Formula, Case, Theory, Result
diamond cubic silicon, bromine on a lattice site, r²SCAN, "closest bromine–silicon distance, charge state 0 2.57 Å; magnitude of the Br displacement from its lattice site for defect charge 0 0.50 Å"
β-silicon nitride, "bromine replacing nitrogen, 2c Wyckoff site, 3 Si neighbors, mean distance 1.73 Å", DD-RSH-CAM, "closest bromine–silicon distance, charge state +2 2.30 Å; magnitude of the Br displacement from its lattice site for defect charge +2 0.01 Å; closest bromine–silicon distance, charge state +1 2.23 Å; magnitude of the Br displacement from its lattice site for defect charge +1 0.16 Å; closest bromine–silicon distance, charge state 0 2.22 Å; magnitude of the Br displacement from its lattice site for defect charge 0 0.21 Å"